Calculated properties

Crystal; System; Functional; Bond length r(H–Si) at the defect centre (64-site cell, one-point Brillouin-zone sampling) [angstrom]; Total spin magnetic moment [μB]
diamond cubic silicon; substitutional Te atom complexed with the H interstitial (Te_{Si}–H_{i}), C3v-symmetric defect, net charge +1; r²SCAN; 1.525; 0